First-principles data

According to LDA, the (0001) facet of corundum-type Ti2O3 (space group R-3c) (4.7 Å thick film) has an average DOS within approximately ±0.2 eV of the Fermi level of 0.654 states/eV per atom.
According to PW91, a (0001)-oriented film of Mg3Sn (thickness ≈ 13 Å, Zn substituted for the outermost Mg) has an average DOS within approximately ±0.2 eV of the Fermi level of 0.363 states/eV per atom.
According to r2SCAN, the (110) facet of TiCrN2 (space group P4/mmm) (6.3 Å thick film) has an average DOS within approximately ±0.2 eV of the Fermi level of 0.161 states/eV per atom, a spin polarization ratio near the Fermi energy of -23.87 % and a maximum local spin moment of 3.124 μB.
At the rev-vdW-DF2 level, the (010) facet of IrNiGeSi (space group Pmc21) (5.9 Å thick film) (remark: doubtful) shows an average DOS within approximately ±0.2 eV of the Fermi level of 0.559 states/eV per atom.
At the PBEsol level, the (110) facet of MgZrRuGa (space group F-43m) (4.5 Å thick film) shows an average DOS within approximately ±0.2 eV of the Fermi level of 1.295 states/eV per atom.
At the PBE level, a (110)-oriented film of PdNi3 (approximately 8 Å thick, {111} in cubic notation, with indium replacing the outermost palladium) shows an average DOS within approximately ±0.2 eV of the Fermi level of 1.508 states/eV per atom, a spin polarization ratio near the Fermi energy of -67.27 % and a maximum local spin moment of 0.608 μB.
According to r2SCAN+SOC, ordered Hf0.5Zr0.5C (space group P4/mmm) has an average DOS within approximately ±0.2 eV of the Fermi level of 0.119 states/eV per atom.
At the PBEsol level, a (100)-oriented film of ordered W0.5Mo0.5Si2 (~8 Å thick ({001} of the parent tetragonal lattice), outermost Si replaced by Al) shows an average DOS within approximately ±0.2 eV of the Fermi level of 0.718 states/eV per atom.